First-principles data

Compound  Symmetry  System  measured  Method  Remark  Result
Cd5Se2Te3  Cm  -  -  PBE  -  a-axis lattice constant 15.13 angstrom; lattice parameter b 4.568 angstrom; unit-cell parameter c 11.17 angstrom
monoclinic TiNbSiGe  No. 8  -  -  r2SCAN  -  a-axis lattice constant 8.847 angstrom; lattice parameter b 3.610 angstrom; unit-cell parameter c 4.633 angstrom
monoclinic ordered In0.4Ga0.6As  No. 5  -  -  PBEsol  -  a-axis lattice constant 12.99 angstrom; lattice parameter b 5.831 angstrom; unit-cell parameter c 9.189 angstrom; density ρ 5.466 g/cc; average nearest-neighbor distance 2.489 angstrom; lattice parameter β (conventional cell) 134.8 degrees
D022 NbPd3  -  (100) face, 5.8 Å film  -  PBE  -  electron work function 4.5 eV
beta-germanium nitride  -  (0001) face, 7.7 Å film  -  PBEsol+D3  -  valence band maximum below the vacuum level 6.0 eV
cubic ordered Cs0.25K0.75Br  No. 229  Te substitutional on Br, 1 in 16  -  PET-OMat-S+D3(BJ) (machine-learned potential)  -  substitutional energy 3.2 eV
Ti2Pt2GeSi  R3m  (11-20) surface, 8.3 Å film  -  PBEsol  -  average nearest-neighbor distance 2.475 angstrom; slab thickness between the outermost nuclei 6.404 angstrom; shortest interatomic distance d_min 2.402 angstrom
vacancy-ordered double perovskite rubidium hexachloropalladate  -  (111) face, 22.8 Å film  -  HSEsol  -  E_vac − E_CBM 5.3 eV
triclinic Na6LiAgS4  No. 2  -  -  PBEsol  -  calculated max. energy gap near EF 2.349 eV; calculated HOMO-LUMO gap 2.349 eV
rhombohedral ordered Si0.25Ge0.75  No. 160  (11-20) face, 8.0 Å film, hydrogen-capped  -  PBE  -  E_vac − E_CBM 3.4 eV
orthorhombic KMg2Zn2AsO3  No. 38  -  -  PBE  doubtful  hole conductivity effective mass (directional harmonic mean) 0.530 m_0
β-gallium(II) sulfide  No. 194  two-dimensional crystal, 1 layer  GaS (P63/mmc): ionisation energy = 6.5 eV  LDA  -  valence band maximum below the vacuum level 6.5 eV
beta-gallium oxide  No. 12  (100) face, 11.9 Å film  bulk Ga2O3 (β, C2/m): optical gap = 4.7 eV (single crystal, (100) face, UV transmission)  HSE06@PBE  -  calculated VBM–CBM gap 4.0 eV
orthorhombic Ba3Al2Si2  No. 71  -  -  PBE  -  DOS within ~0.2 eV of EF 0.460 states/eV per atom
trigonal HfNb2CN2  No. 164  Si substitutional on C, 1 in 4  -  PBE  -  DOS within ~0.4 eV of EF 0.352 states/eV per atom
HgMgSeTe  R3m  In substituting for Hg, 25% In  -  LDA (VWN)  -  calculated HOMO-LUMO gap 0.000 eV